Computed values

crystal & space group & method & mass-specific isochoric heat capacity at 298 K [J g⁻¹ K⁻¹] \\
\hline
BaZrGe$_{2}$O$_{7}$ & C2, no. 5 & r2SCAN & 0.426 \\
K$_{2}$Co(H$_{2}$P$_{2}$O$_{7}$)$_{2}$·2H$_{2}$O & P$\bar{1}$, no. 2 & r2SCAN+U & 0.809 \\
AlGeSe3 & P-31m & r2SCAN+rVV10 & 0.344 \\
AgNO$_{3}$ (lunar caustic) & R3c, no. 161 & r2SCAN & 0.495 \\
TlCrMo$_{2}$O$_{8}$ & Pnma, no. 62 & r2SCAN+U & 0.390 \\
Ba$_{3}$OSe$_{2}$ & C2/c, no. 15 & r2SCAN+rVV10 & 0.244 \\
Y2O2(CN2) & P-3m1 & r2SCAN & 0.503 \\
CuMgAs$_{2}$O$_{7}$ & P2$_{1}$/c, no. 14 & r2SCAN & 0.567 \\
CaFe2(P2O7)2 & P-1 & r2SCAN+U & 0.677 \\
beta-tellurium(I) iodide & - & r2SCAN+rVV10 & 0.193 \\
Na$_{3}$Li$_{3}$Sc$_{2}$F$_{12}$ garnet & - & r2SCAN & 1.02 \\
MnInAlS$_{4}$ & I$\bar{4}$, no. 82 & r2SCAN & 0.475 \\
Sr$_{2}$MnO$_{3}$F & P4/nmm, no. 129 & r2SCAN+U & 0.496 \\
GaP3O9 & P21/c & r2SCAN & 0.646 \\
K$_{3}$LiSi$_{4}$ & Pnma, no. 62 & r2SCAN & 0.765 \\
La$_{2}$Be$_{2}$O$_{5}$ (BEL) & C2/c, no. 15 & r2SCAN & 0.426 \\
NiSO$_{4}$ (nickelous sulfate) & P2$_{1}$/m, no. 11 & r2SCAN+U+rVV10 & 0.625 \\
BaSr4O5 & C2/m & r2SCAN & 0.398 \\
SrYScTe$_{4}$ & P2/m, no. 10 & r2SCAN+rVV10 & 0.232 \\
Sm2Co(SO4)2(TeO3)2 & P-1 & r2SCAN+U & 0.411 \\
K$_{3}$SbS$_{3}$ (potassium trithioantimonate(III)) & P2$_{1}$3, no. 198 & r2SCAN+rVV10 & 0.493 \\
Ba$_{2}$PbO$_{3}$ & P$\bar{1}$, no. 2 & r2SCAN & 0.255 \\
SrAl$_{2}$SiO$_{3}$N$_{2}$ & P2$_{1}$2$_{1}$2$_{1}$, no. 19 & r2SCAN & 0.595 \\
CaMg5Se6 & C2/m & r2SCAN & 0.445 \\